With RPA@r2SCAN, we obtain for SrBiAsO6 (P312) an E<sub>f</sub> of -1.7 eV atom⁻¹.
With N12, we obtain for chalcopyrite silver thioaluminate (I-42d) an E<sub>f</sub> of -0.7 eV atom⁻¹.
With MACE-MPA-0 (machine-learned potential), we obtain for Sr<sub>2</sub>CdPAs (P2<sub>1</sub>/m) an E<sub>f</sub> of -0.9 eV atom⁻¹.
Calculations on KMgZnBO<sub>3</sub>Cl<sub>2</sub> (R3) with SevenNet-l3i5+D3(BJ) (machine-learned potential) yield an E<sub>f</sub> of -2.2 eV atom⁻¹.
Calculations on Ag<sub>3</sub>TeO<sub>4</sub>F (P-43m) with HSE06 yield an E<sub>f</sub> of -0.6 eV atom⁻¹.
Calculations on Rb<sub>4</sub>Sr<sub>4</sub>AsPBi<sub>2</sub> (I4mm) with MACE-MPA-0+D3(BJ) (machine-learned potential) yield an E<sub>f</sub> of -0.7 eV atom⁻¹.
With revTPSS, we obtain for CaTiIr<sub>2</sub>Ge (I-4m2) an E<sub>f</sub> of -0.6 eV atom⁻¹.
Calculations on MoNi<sub>2</sub>Al (P4/mmm) with r2SCAN+rVV10 (remark: doubtful: it includes the strain energy of another functional's geometry) yield an E<sub>f</sub> of -0.3 eV atom⁻¹.
With AM05, we obtain for Sr<sub>2</sub>In<sub>3</sub>Sn (Cm) (remark: doubtful: it includes the strain energy of another functional's geometry) an E<sub>f</sub> of -0.5 eV atom⁻¹.
Calculations on Zr<sub>4</sub>PdPtSi<sub>4</sub> (C2/m) with r²SCAN yield an E<sub>f</sub> of -1.0 eV atom⁻¹.
With r²SCAN, we obtain for Ca<sub>4</sub>HgO<sub>5</sub> (I4/m) an E<sub>f</sub> of -2.6 eV atom⁻¹.
With PBEsol, we obtain for Y<sub>2</sub>Co<sub>2</sub>Ga (Immm) an E<sub>f</sub> of -0.4 eV atom⁻¹.
Calculations on TaAu (P4/nmm) with MACE-MPA-0 (machine-learned potential) yield an E<sub>f</sub> of -0.1 eV atom⁻¹.
With PET-OMAD-S (machine-learned potential), we obtain for LiSePS (Pm) an E<sub>f</sub> of -0.6 eV atom⁻¹.
With vdW-DF-cx, we obtain for W<sub>2</sub>Ta (Cmmm) (remark: doubtful: it includes the strain energy of another functional's geometry) an E<sub>f</sub> of -0.1 eV atom⁻¹.
Calculations on Rb<sub>2</sub>PdF<sub>2</sub>Cl<sub>2</sub> (Pmm2) with r²SCAN yield an E<sub>f</sub> of -2.0 eV atom⁻¹.